DFT results

Task: estimate the r2SCAN+rVV10 with HSE06 band edges result for a F-for-S substitution (FS) in alpha-tin monosulfide [Pnma] (remark: further charges may be stable).
Answer: trap level Et − Ev (-/+) 1.00 eV and trap depth Ec − Et (-/+) 0.18 eV

Task: estimate the HSE06 hybrid DFT result for the (001) face of PZO [I4/mcm] (PbO termination above ZrO2, from the bulk band edges).
Answer: ionization potential 5.99 eV

Task: estimate the r2SCAN meta-GGA result for a neutral O vacancy in Na2UO4 [Pbam] (site 4h at 0.15 0.82 0.5, O-rich).
Answer: unrelaxed formation energy E_f 4.88 eV and net magnetic moment change Δμ 2 μB

Q: What does r2SCAN meta-GGA give for the (100) face of Ho3PON4 [I4/mcm] (Ho termination above 2 N) (remark: The ionisation energy lies outside the usual range, so it may be wrong)?
A: The vertical relaxation of surface holmium (negative towards the centre of the slab) is -0.30 Å.

Task: estimate the r2SCAN+rVV10 result for the (001) face of In4GeSb2Te [I-42m] (half a plane of Sb termination above 2 In).
Answer: vertical relaxation of surface antimony (negative towards the centre of the slab) 0.09 Å

Task: estimate the DD-RSH-CAM result for a N-for-O substitution (NO) in BaMgTe2O7 [Ama2] (at (0.25, 0.49, 0.96) on the 4b Wyckoff position).
Answer: trap level Et − Ev (-/0) 3.14 eV and trap depth Ec − Et (-/0) 2.16 eV

Task: estimate the PBE0 result for a Si–F defect pair (Si_Zr–F_i) in monoclinic zirconium dioxide (remark: some electrons of Si_Zr–F_i(-3) may be the host's own; Si_Zr–F_i can rearrange into a lower defect; some electrons of Si_Zr(-2) may be the host's own; F_i can rearrange into a lower defect).
Answer: binding energy Eb (energy cost of separating the pair) for (Si_Zr–F_i)′′′ from Si_Zr′′ + F_i′ 0.10 eV

Q: What does r2SCAN+rVV10 with HSE06 band edges give for interstitial Sb (Sb_i) in ordered AlSb0.5As0.5 [I-42d] (in the growth environment that most promotes this defect) (remark: further charges may be stable)?
A: The charge-state +3 formation energy (EF at the VB maximum) is 2.62 eV, the charge-state +2 formation energy (EF at the VB maximum) is 2.90 eV, the charge-state +1 formation energy (EF at the VB maximum) is 3.15 eV, the charge-state 0 formation energy (EF at the VB maximum) is 4.14 eV, the charge-state -1 formation energy (EF at the VB maximum) is 5.05 eV and the charge-state -2 formation energy (EF at the VB maximum) is 7.46 eV.